Calculated properties

Compound	System	Theory	Remark	Hf 4f XPS peak shift on the binding-energy scale, measured from the mean position inside the defect-free monoclinic-phase HfO2 [eV]
monoclinic HfO2(001) on amorphous SiO2	Hf atom (bonded to 6 O at 1.90 to 2.24 Å and 1 H at 1.94 Å; bonded to the added H; 1.6 Å into the monoclinic HfO2 from the interface) at interstitial H (charge -1; 0.4 Å into the monoclinic HfO2 from the interface) in a stack	r2SCAN ΔSCF on HSE06 geometries	atoms' shifts narrowly missed their lab check; one small model of the interface; the frozen core made Hf's shifts 21% too large in test molecules	-1.09